First-principles data

1. Co5Ni (Cmmm), -0.8% uniaxial strain along [100]: v2-sregTM DOS within ~0.2 eV of EF 1.044 states/eV per atom, spin polarisation in the vicinity of the Fermi level -73.84 %, largest local magnetic moment (spin contribution) 1.783 μ_B
2. W2Ru5Ni (Amm2): DFT-r2SCAN DOS within ~0.2 eV of EF 0.638 states/eV per atom, Voigt–Reuss–Hill shear modulus 167.4 GPa, E_VRH 428.4 GPa, polycrystalline Poisson's ratio ν (Hill average) 0.279, polycrystalline P-wave velocity 6.219 km/s, polycrystalline shear wave velocity 3.441 km/s